DFT results

crystal; symmetry; method; result
BiRh3O6; Cmmm, #65; r2SCAN meta-GGA; density of states at the Fermi energy 0.41 per eV per atom
Tl5SeBr2F; Cmc21, #36; r2SCAN+rVV10; "energy above the ground-state hull 33 meV/atom; atomization energy per atom 2.99 eV/atom; calculated density 7.96 g/cm3; formation energy E_f calculated with spin–orbit coupling (SOC) -0.881 eV/atom"
Zr2PdAl3; R-3m, #166; r2SCAN meta-GGA; "optical dielectric constant (real part, 633 nm) -1.6; dielectric loss factor ε″ at 633 nm wavelength 18"
PdTe2Se2; C2/m; r2SCAN+rVV10; "σ_abs/V for a small spherical nanoparticle in water at λ = 400–700 nm 28 μm²/μm³; σ_abs/V for a small spherical nanoparticle in water at λ = 700–1350 nm 5.5 μm²/μm³"
Rb3Sr3IrO8; R-3m, #166; r2SCAN meta-GGA; "ρλ product along the least favorable axis 87.4 ×10⁻¹⁶ Ω m²; transport spin polarization 100 %"
C28H24CoN18; P-1, #2; r2SCAN+rVV10 shifted to the HSE06 gap; "energy at which direct absorption first reaches 1 per micrometre 5.53 eV; calculated absorption edge offset above Eg 1.21 eV; energy at which direct absorption first reaches 10 per micrometre 5.56 eV; α at 589 nm (direct transitions only) 0.00 per μm; η_max of an ideal 0.5 μm thick solar cell (direct transitions only) 0.0 %"
Fe4Pt; I4/m, #87; r2SCAN meta-GGA; "electronic density of states N(EF) with SO coupling 0.52 per eV per atom; atomisation energy per atom including spin-orbit effects 4.88 eV/atom"
MgIr2Ge; Cmcm; r2SCAN meta-GGA; "optical dielectric constant (real part, 633 nm) -2.7; dielectric loss factor ε″ at 633 nm wavelength 18"
Cs3ThU2O9; P3m1, #156; r2SCAN+U; "n-type DOS effective mass 24 m_e; Nc at room temperature 3e+21 cm⁻³; energy separation to the next conduction band of the same spin 0.43 eV; energy offset to the CBM of the other spin channel 0.03 eV; m*_DOS,h 20 m_e; effective density of states in the valence band at room temperature 2.2e+21 cm⁻³"
RuRh2Pd; R-3m; r2SCAN meta-GGA; B0 262 GPa
CaZrIr2; P4/mmm; r2SCAN meta-GGA; "shortest Zr–Ir bond length 2.77 Å; shortest Ca–Ir bond length 3.06 Å"
La6Ir3Sn; P21/m, #11; r2SCAN meta-GGA; formation energy from the elements -0.78 eV/atom
Rb2NaGaSb2; Ibam; r2SCAN+rVV10; "elastic modulus c11 35.9 GPa; elastic modulus c12 14.1 GPa; elastic modulus c13 7.6 GPa; elastic modulus c22 33.3 GPa; elastic modulus c23 12.6 GPa; elastic modulus c33 46.2 GPa"
Mg4Ni3Cu; P4/mmm, #123; r2SCAN meta-GGA; V/N 14.1 Å3/atom
LaRh5Sn2; Immm, #71; r2SCAN meta-GGA; "average Bader volume of La 21.4 Å3; average Bader volume of Rh 18.6 Å3; average Bader volume of Sn 17.9 Å3"
MgRuSn4; I4/mcm, #140; r2SCAN meta-GGA; "average Bader volume of Mg 6.2 Å3; average Bader volume of Ru 21.8 Å3; average Bader volume of Sn 25.4 Å3"